DFT results

PtRh2Ir(11-20) slab (space group R-3m), 6.8 Å film / hybrid DFT (HSE06) (remark: doubtful: it includes the strain energy of another functional's geometry) / surface energy: 2.6 J/m2
Cd5S3SeTe(010) slab (space group Imm2), 4.3 Å film / DFT-PBEsol / surface energy: 0.3 J/m2
In4Ir3CoFe4Ti4 (space group P-43m) / DFT (r2SCAN) (remark: doubtful) / density of states within about 0.4 eV of the Fermi level: 0.825 states/eV per atom / spin polarisation near the Fermi level: -36.19 % / largest spin moment on one atom: 2.491 μB
ZrScSe(101) slab (space group P4/nmm), 10.4 Å film / DFT (r2SCAN) / mean distance to the nearest neighbour: 2.709 Å / distance between the film's outermost nuclei: 9.322 Å / shortest distance between two atoms: 2.639 Å
Hg4Cd2S3Se3 (space group Cm) / DFT-PBEsol / volume: 27 Å³/atom
Ni6Fe5Ge, thin film exposing the (001) face, about 10 Å thick (on the ordered crystal's own axes), with Mn for the outermost Fe / hybrid DFT (HSE06) / net moment: 1.8 μB/atom
PdLaSi(11-20) slab (space group P63/mmc), 8.4 Å film / hybrid DFT (HSE06) (remark: doubtful: it includes the strain energy of another functional's geometry) / surface energy: 1.4 J/m2
AgMgBa(100) slab (space group I4/mmm), 4.7 Å film / DFT (LDA) (remark: doubtful: it includes the strain energy of another functional's geometry) / surface energy: 0.7 J/m2
Hf2ZrRhAu2Al3 (space group Amm2) / hybrid DFT (HSE06) / theoretical band gap: 0.0 eV
Pt3VS4Se4 (space group Pm), freestanding sheet, 2 layers / rVV10 / largest spin moment on one atom: 1.115 μB
Ir4YSr (space group F-43m), Na incorporated on the Sr sublattice, 1 in 4 / SevenNet-l3i5 (machine-learned potential) / substitution energy: 0.7 eV
α-MoB2(11-20) slab (space group P6/mmm), 6.0 Å film / optB86b-vdW / density of states within about 0.2 eV of the Fermi level: 0.519 states/eV per atom
SnCu3(10-10) slab (space group P63/mmc), 9.5 Å film / DFT-PBEsol / work function: 4.4 eV
CdMg2S2Se(010) slab (space group Cmc21), 10.7 Å film / DFT-PBEsol / ionization energy: 6.2 eV
TaScN2(11-20) slab (space group P63/mmc), 7.6 Å film / DFT-PBEsol / density of states within about 0.2 eV of the Fermi level: 0.382 states/eV per atom
ReIn6O12 (space group R-3), neutral H interstitial defect, 38-atom cell / revM06 / theoretical gap between filled and empty levels: 3.687 eV / net spin moment of the cell: 3 μB / largest spin moment on one atom: 1.870 μB
Ga4Au4PdNi3Pt4 (space group I4mm) / DFT-PBEsol / energy of formation: -0.3 eV/atom
Ge13Si (space group R3) / hybrid DFT (HSE06) (remark: doubtful: it includes the strain energy of another functional's geometry) / energy of formation: 0.0 eV/atom
Ba2Sr8Mg (space group P4/mmm), neutral Ba vacancy, 33-atom cell, from the pure elements / r2SCAN+SOC (remark: doubtful: it includes the strain energy of another functional's geometry) / defect formation energy: 1.1 eV
InAlN2 (space group P3m1), Pb substituting for Al (site 2 of 2), under -0.75% of biaxial strain in the (0001) plane (on the ordered crystal's own axes), 1 in 8 / AM05 / theoretical gap between filled and empty levels: 0.000 eV
Ga2InTe4 (space group I-4), neutral Te monovacancy, 35-atom cell / DFT-PBEsol / mean outward shift of the defect site's first shell of neighbours: -0.765 Å / largest shift of a host atom: 0.838 Å
Na2MnSnSe4 (space group P-4), neutral Na-on-Mn antisite, 32-atom cell / hybrid DFT (HSE06) / theoretical widest gap near the Fermi level: 1.384 eV / theoretical gap between filled and empty levels: 0.822 eV / net spin moment of the cell: 4 μB / largest spin moment on one atom: 4.494 μB
In5As2Sb3(010) slab (space group Imm2), 11.2 Å film / hybrid DFT (HSE06) / theoretical band gap: 1.0 eV; vs experiment: bulk InAs0.4Sb0.6 (alloy, F-43m): optical gap = 0.1 eV (298 K, approximate composition of gap minimum; may be raised by Moss-Burstein shift, optical absorption)
BiCaSbO6 (space group P312) / hybrid DFT (HSE06) / mean electron mass: 0.43 m_e